{"compound": "tetragonal Ag2Sc", "space_group": "I4/mmm", "system": "r2SCAN lattice parameters and atomic positions", "method": "HSE", "resistivity–mean free path product for transport along a, constant-λ approximation [×10⁻¹⁶ Ω m²]": 16.0, "ρ₀λ product along c (constant mean free path approximation) [×10⁻¹⁶ Ω m²]": 18.7, "resistivity-mean free path product ρλ in the constant-λ approximation (from the orientationally averaged conductivity) [×10⁻¹⁶ Ω m²]": 16.8}
{"compound": "BaPtAs", "space_group": "P213", "system": "r2SCAN structure", "method": "LAK", "remark": "without dispersion, so weakly bound layers or chains may lie too far apart", "ρ₀λ product (constant mean free path approximation) [×10⁻¹⁶ Ω m²]": 67.5}